First-principles data

ZnTe (Li doping 10^17.35/cm³, S doping 10^20.7/cm³, growth temp. 1000°C, anion share 1) | VASP (PBEsol) | log10 of the holes per cm³: 19.50 | log10 of the compensating charge per cm³: 15.14 | supersaturation: -0.0164 eV
Si:B ([B] = 10^15.3 cm⁻³) grown at 1100 °C | VASP (PBEsol) | log10 of the holes per cm³: 16.11 | acceptor level: 0.0263 eV | supersaturation: -1.54 eV
GaAs, doped with 10^20.7 cm⁻³ Zn, grown at 1000 °C with anion share 0.68 | Our DFT code (r²SCAN) | log10 of the holes per cm³: 20.70 | log10 of the compensating charge per cm³: 17.6 | log10 of the solubility per cm³: 20.82
InAs–GaAs alloy (47% GaAs) doped with Be to 10^18.55 cm⁻³ and grown at 750 °C at anion share 0.7 | Our DFT code (r²SCAN) | log10 of the holes per cm³: 18.55 | acceptor level: 0.0173 eV | supersaturation: -0.522 eV
ZnTe with 20% CdTe, doped with 10^18.2 cm⁻³ Li and 10^20.7 cm⁻³ S, grown at 770 °C with anion share 0.96 | VASP (PBEsol with hybrid band edges) | log10 of the holes per cm³: 17.87 | log10 of the compensating charge per cm³: 17.41 | log10 of the solubility per cm³: 19.88 | supersaturation: 0.0288 eV
Ge:Ga ([Ga] = 10^17.3 cm⁻³) grown at 800 °C | VASP (PBEsol with hybrid band edges) | log10 of the holes per cm³: 17.28 | log10 of the solubility per cm³: 20.58 | supersaturation: -1.26 eV
4H-SiC, doped with 10^20.2 cm⁻³ Al, grown at 1900 °C with anion share 0.8 | HSE06 defect energies in mass action | log10 of the holes per cm³: 19.21 | log10 of the compensating charge per cm³: 17.75 | supersaturation: 0.229 eV
10^20.5 cm⁻³ Be-doped GaAs from growth at 900 °C and anion share 0.7 | HSE (33% exact exchange) defect energies in mass action | log10 of the holes per cm³: 20.38
Si, doped with 10^19 cm⁻³ Ga, grown at 1000 °C | VASP (PBEsol with hybrid band edges) | log10 of the holes per cm³: 19.00 | log10 of the compensating charge per cm³: 13.07 | log10 of the solubility per cm³: 19.69 | supersaturation: -0.308 eV
SnSe (Na doping 10^20/cm³, Pb doping 10^19.4/cm³, growth temp. 700°C, anion share 1) | VASP (PBEsol with hybrid band edges) | log10 of the holes per cm³: 20.05 | acceptor level: 0.00163 eV | log10 of the compensating charge per cm³: 16.45 | supersaturation: -0.201 eV
germanium containing 10^20.2 aluminum atoms per cm³ as grown in a 10^0 bar hydrogen ambient at 600 °C | VASP (PBEsol with hybrid band edges) | log10 of the holes per cm³: 20.20 | acceptor level: 0.00694 eV
WSe2, doped with 10^19.6 cm⁻³ Nb, grown at 1100 °C with anion share 0.3 | VASP (PBEsol) | log10 of the holes per cm³: 19.60 | acceptor level: 0.0789 eV | log10 of the solubility per cm³: 21.23 | supersaturation: -0.926 eV
10^20.3 cm⁻³ Nb-doped WS2 from growth at 700 °C and anion share 0.7 | Our DFT code (r²SCAN) | log10 of the holes per cm³: 20.30 | supersaturation: -0.117 eV
10^19 cm⁻³ Be-doped BP from growth at 1100 °C and anion share 0.5 | VASP (PBEsol) | log10 of the holes per cm³: 18.87 | acceptor level: 0.0710 eV | log10 of the solubility per cm³: 19.55 | supersaturation: -0.233 eV
4H-SiC sample with 10^18.7 aluminum impurity atoms per cubic centimeter, grown at an anion share of 1 and a temperature of 1600 °C | HSE06 defect energies in mass action | log10 of the holes per cm³: 17.57 | log10 of the compensating charge per cm³: 13.58 | supersaturation: -0.538 eV
ZnTe with 1% ZnSe, doped with 10^19.85 cm⁻³ P and 10^16 cm⁻³ Cl, grown at 1000 °C with anion share 0.45 | VASP (PBEsol) | log10 of the holes per cm³: 19.85 | acceptor level: 0.0453 eV | log10 of the solubility per cm³: 20.17 | supersaturation: -0.181 eV
675 °C-annealed MoS2 with a WS2 content of 5% and tantalum doping of 10^20.6 cm⁻³ (growth conditions: 900 °C, anion share 0.85, 10^−4 bar hydrogen) | Our DFT code (r²SCAN) (remark: hydrogen from H2 or its compound with the anion, whichever gives it the lower chemical potential) | log10 of the holes per cm³: 20.60 | log10 of the solubility per cm³: 20.74 | supersaturation: -0.0980 eV
Ga-doped SiGe (10% Ge, [Ga] = 10^20.1 cm⁻³) grown at 700 °C | HSE (25% exact exchange in Si, 33% in Ge) defect energies with mass action | log10 of the holes per cm³: 20.10 | supersaturation: 0.388 eV
550 °C-annealed GaAs with a GaP content of 50% and beryllium doping of 10^18.3 cm⁻³ (growth conditions: 1000 °C, anion share 0.6, 10^−1 bar hydrogen) | VASP (PBEsol) | log10 of the holes per cm³: 18.23 | log10 of the compensating charge per cm³: 15.13 | supersaturation: -1.01 eV
Ga-doped SiGe (25% Ge, [Ga] = 10^20.11 cm⁻³) grown at 400 °C | HSE (25% exact exchange in Si, 33% in Ge) defect energies in mass action | log10 of the holes per cm³: 20.11 | supersaturation: 0.519 eV
GaAs with 45% GaP, doped with 10^17.8 cm⁻³ Mg, grown at 1000 °C with anion share 0.6 | VASP (PBEsol) | log10 of the holes per cm³: 17.73 | acceptor level: 0.0288 eV | log10 of the solubility per cm³: 19.65 | supersaturation: -0.593 eV
CuInSe2:Cd (N_Cd = 10^18 cm⁻³, T_growth = 950 °C, anion share = 0.95, Cu share = 1) | Our DFT code (r²SCAN) | log10 of the holes per cm³: 21.15 | log10 of the compensating charge per cm³: 19.44 | supersaturation: -0.841 eV
beryllium-doped GaP with a dopant concentration of 10^17.9 cm⁻³, annealed at 375 °C after growth at 725 °C, an anion share of 0.5 and a hydrogen partial pressure of 10^−1.5 bar | VASP (PBEsol with hybrid band edges) | log10 of the holes per cm³: 17.82 | log10 of the compensating charge per cm³: 14.88 | supersaturation: -0.368 eV
10^20 cm⁻³ Zn-doped GaAs from growth at 900 °C and anion share 1 | Our DFT code (r²SCAN) | log10 of the holes per cm³: 19.99 | log10 of the solubility per cm³: 20.36 | supersaturation: -0.195 eV
4H-SiC, doped with 10^20.65 cm⁻³ Ga, grown at 2200 °C with anion share 1 | HSE06 defect energies in mass action | log10 of the holes per cm³: 19.03 | supersaturation: 0.902 eV
10^18.5 cm⁻³ Nb-doped MoTe2 from growth at 800 °C and anion share 0.6 | VASP (PBEsol with hybrid band edges) | log10 of the holes per cm³: 18.11 | log10 of the solubility per cm³: 20.87 | supersaturation: -0.919 eV
BAs, doped with 10^19.6 cm⁻³ Be, grown at 900 °C with anion share 0.35 | VASP (PBEsol with hybrid band edges) | log10 of the holes per cm³: 19.60 | log10 of the solubility per cm³: 19.22 | supersaturation: 0.182 eV
10^18.31 cm⁻³ P-doped GaSe from growth at 620 °C and anion share 1 | VASP (PBEsol with hybrid band edges) | log10 of the holes per cm³: 15.89 | log10 of the compensating charge per cm³: 17.1 | supersaturation: 0.496 eV
Ga-doped SiGe (5% Ge, [Ga] = 10^20 cm⁻³) grown at 700 °C | VASP (PBEsol with hybrid band edges) | log10 of the holes per cm³: 20.00 | log10 of the compensating charge per cm³: 17.12 | log10 of the solubility per cm³: 19.01 | supersaturation: 0.398 eV
SnS, doped with 10^18.21 cm⁻³ Tl, grown at 550 °C with anion share 1 | Our DFT code (r²SCAN) | log10 of the holes per cm³: 20.15 | log10 of the compensating charge per cm³: 13.9 | log10 of the solubility per cm³: 20.44 | supersaturation: -0.456 eV
CuGaO2:Zn (N_Zn = 10^18.5 cm⁻³, T_growth = 1100 °C, anion share = 1, Cu share = 1) | Our DFT code (r²SCAN) | log10 of the holes per cm³: 20.16 | log10 of the solubility per cm³: 20.92 | supersaturation: -0.702 eV
GaSb, doped with 10^20.28 cm⁻³ Zn, grown at 700 °C with anion share 0.85 and 10^−0.5 bar of hydrogen, annealed at 550 °C | HSE (33% exact exchange) defect energies in mass action | log10 of the holes per cm³: 20.27 | log10 of the compensating charge per cm³: 18.54 | log10 of the solubility per cm³: 20.60 | supersaturation: -0.189 eV